Simulation summary

harmonic transition-state theory on RPBE//rev-vdW-DF2 run on the reaction MoF6* → MoF5* + F* on Si-terminated tetragonal MoSi2(112) precovered with 9.7 F per nm², 1.24 nm² cell (remark: the surface itself rearranges; the layer rearranges into a higher form than its reference, and a lower one may exist; an adsorbed state may be short-lived; the barrier may be too high, as the path starts above the reactants' lowest state; may include a further rebuilding of the surface; the reactant is unbound in this method, so this means little) finished: log10 k_f(200 °C) in s⁻¹ = -0.6, log10 k_f(300 °C) in s⁻¹ = 1.6, log10 k_f(400 °C) in s⁻¹ = 3.1
r2SCAN + Boltzmann transport run on hcp lead (remark: the phonons aren't converged; the lattice has imaginary phonons at 295 K in one or more functionals; the mean free path is too short for Boltzmann transport to be reliable) finished: phonon-limited electron mean free path at 295 K along the a axis, calculated as ρλ divided by the phonon-limited resistivity = 3.27 nm, c-axis electron mean free path at 295 K, ρλ/ρ_ph = 3.14 nm, current-weighted average electronic mean free path in the a direction at 295 K = 3.74 nm, electron mean free path along [001], weighted by contribution to the current, at 295 K = 3.90 nm
PBE0-D3(BJ)//ωB97X-D3(BJ) run on gas-phase reaction e + Ir(NO) → Ir⁺ + NO + 2e (remark: not checked against measurements; includes a large, rough spin-orbit shift; a ground state's spin is unsure) finished: 0 K thermochemical threshold energy = 11.52 eV
PBEsol on r2SCAN geometries run on bare Cu(111) surface, one impact of a neutral 25 eV O atom, θ_i = 0° from the normal, aim point 0.1 Å off the topmost Cu, impact parameter b = 0.10 Å (top Cu) and 1.36 Å (Cu, 2.1 Å deep), T_slab = 0 K, at peak projectile force F_max (remark: not checked against measurements; one trajectory, not a mean) finished: E_pot relative to the resting slab plus the isolated projectile = 18.81 eV
PBEsol ΔSCF on r2SCAN+rVV10 geometries run on clean monoclinic HfO2(-111) surface, surface Hf atom (bonded to 6 O, and to O and C of the adsorbate; 0.9 Å below the adsorbate-free surface's top heavy atom) beside intact adsorbed CO2, surface concentration Γ = 0.76 nm⁻² (remark: its lab check passed, but had no case like this; its calibration, in a metal, may not carry over; less sure for a transition metal in a compound) finished: Hf 4f7/2 BE (vs. E_vac of the adsorbate-free surface, one-point calibration to experiment) = 21.53 eV
scalar-relativistic CCSD(T) run on isolated neutral Cr–Mn atom pair, lowest-energy electronic solution found, vs. two non-interacting atoms (remark: not checked against measurements) finished: interatomic potential at 0.25 Å = 6759.2 eV, interatomic potential at 0.3 Å = 4320.9 eV, interatomic potential at 0.35 Å = 2905.7 eV, interatomic potential at 0.4 Å = 2049.9 eV, interatomic potential at 0.45 Å = 1495.1 eV, interatomic potential at 0.5 Å = 1063.9 eV
a collision-limit estimate on ωB97M(2)//PBE0-D3(BJ) run on gas-phase reaction [Mg(NiPr2)2]2 → 2 Mg(NiPr2)2 (remark: not checked against measurements) finished: log10 of an upper bound on the high-pressure rate constant in s⁻¹ at 200 °C = 2.9, log10 of an upper bound on the high-pressure rate constant in s⁻¹ at 300 °C = 6.2, log10 of an upper bound on the high-pressure rate constant in s⁻¹ at 400 °C = 8.4
LAK on r2SCAN geometries run on amorphous indium zinc oxide with an atomic In:Zn ratio of 5:1, In atom (with a share of the trapped electrons; neighbours O at 2.13, 2.28 and 2.31 Å; nearest metal In at 3.19 Å; 3.54 Å from the defect) at interstitial H (charge -1; as a hydroxyl; nearest metals Zn at 2.4 Å, Zn at 2.5 Å, In at 2.7 Å, In at 2.7 Å and In at 3.5 Å) (remark: such values missed their lab check, which had only other elements; a learned potential made the glass; it may ionize in a larger cell; metals trap two of the electrons, and in HSE06 such forms are almost never as stable as charge +1; includes a lasting rearrangement of the glass) finished: ¹¹⁵In C_Q = -307 MHz, electric field gradient asymmetry parameter = 0.41
r2SCAN run on tetragonal Au2Be (space group I4/mmm) (remark: not checked against measurements) finished: Au s-orbital share of the PDOS at E_F = 27 %, PDOS_Au-p(E_F)/ΣPDOS(E_F) = 23 %, Au d-orbital share of the PDOS at E_F = 22 %, Be s-orbital share of the PDOS at E_F = 11 %, PDOS_Be-p(E_F)/ΣPDOS(E_F) = 18 %
harmonic transition-state theory on r2SCAN+rVV10//rev-vdW-DF2 run on Br2* → 2 Br* on Si-terminated tetragonal WSi2(112) (remark: the same calculation in rev-vdW-DF2 missed its lab check on barriers; no saddle, as the path falls straight to the products; a reactant or product has no intact minimum) finished: lg(k_rev/s⁻¹) at 300 °C, site-normalised, unit coverages = -3.6
r2SCAN+rVV10 run on initially bare monoclinic ZrO2(-111), after adsorbing 10.5 HF per nm², 1.33 nm² cell (remark: a rebuilt layer, which a real surface needn't reach; from a provisional projection) finished: ICOHP_avg,before of retained O–Zr back bonds for surface O that ends up bonded to 1 added H = -4.98 eV, final-state average ICOHP of the unbroken back bonds to Zr of surface O atoms having 1 added H neighbors = -4.20 eV
CCSD(T)//ωB97X-D3(BJ) run on the gas-phase dissociation Ir(OMe)2 → Ir(OMe) + OCH3 (remark: not checked against measurements; a ground state's spin is unsure) finished: bond dissociation energy at 0 K = 3.73 eV
HSE06 ΔSCF on r2SCAN geometries run on InGaZnO4 (amorphous, quench rate = 3 K/ps), O atom (of a hydroxyl; neighbours Zn at 2.13 Å (which has 5 O), In at 2.21 Å (5 O), In at 2.49 Å (6 O); H at 0.970 Å; 0.97 Å from the defect) at interstitial H (charge +1; as a hydroxyl; nearest metals Zn at 2.4 Å, Zn at 2.5 Å, In at 2.6 Å, In at 2.8 Å and Ga at 3.3 Å) (remark: a learned potential made the glass; without the cell's charged background, about 0.2 eV higher per unit of positive charge) finished: O 1s binding energy relative to the average for oxygen in the defect-free film = 1.58 eV
transition-state theory on optB88-vdW//r2SCAN+rVV10 run on bare W(110), reaction HfCl4 → HfCl3* + Cl* at a full inhibitor layer of butanoic acid (bound by nPrCOOH → C4H7O* + O* + ½ H2; 4.0 per nm²), 1.48 nm² cell, gas at 10 Pa (remark: not checked against measurements; a lower path may exist; from a constrained structure, not a true saddle; the inhibitors move aside, over an unknown barrier; the top may be a constrained point on the way into the layer; with estimated vibrations) finished: Arrhenius parameter E_a for the rate constant from the adsorbed state at 250 °C = 0.42 eV, common logarithm of the forward reaction rate coefficient (per second, from the adsorbed state) at 250 °C = 9.3, base-10 logarithm of the reverse rate coefficient in s⁻¹ at 250 °C = 11.6, log₁₀ of the forward reaction rate per surface site (s⁻¹) at 250 °C, back reaction ignored = 4.1
ωB97M-V/C-PCM//B3LYP-D4 run on the aqueous cleavage of the Si-H bond of Si(SiH3)2(OH)-H (a cluster model of silicon) by F⁻, 3 further explicit waters, etchant at 1 mol/L, associative path (remark: this method missed its lab check; the change with temperature is unreliable) finished: log10 of the reaction rate per bond in 1/s from the Eyring equation at 80 °C with 1 M etchant = 0.1
r2SCAN+rVV10//rev-vdW-DF2 run on TiBr4* + AlH2* → AlH2Br* + TiBr3* step on the (110) surface of Al3Ti with Al termination (remark: this method puts whole depositions too far uphill; may include the slab's own magnetism; the program warned about an electronic state) finished: surface reaction energy ΔE, each adsorbate in its own cell = -0.17 eV